compound & symmetry & system & functional & result \\
\hline
K2BaMnV2O8 & P-3m1 & -1% biaxial strain in the (11-20) plane & MACE-MPA-0 (machine-learned potential) & strain energy 1.105 meV atom⁻¹; half-trace of the in-plane stress tensor (compression negative) -1.160 GPa \\
ordered Ba0.5Sr0.5PtSi & P-6m2, #187 & - & PET-OMAD-S (machine-learned potential) & second-order elastic constant C44 24.20 GPa; VRH Poisson's ratio 0.364; speed of sound (longitudinal, polycrystalline) 3.707 km/s; polycrystalline transverse sound velocity 1.712 km/s; Debye characteristic temperature from elastic data 199.8 K \\
MnCoIn & I4mm, #107 & - & PBEsol+SOC & net magnetization 1.63 μB per atom \\
TaNbO5 & Pm, #6 & P = 5 GPa & HSE06@PBE & computed minimum direct band gap 4.535 eV \\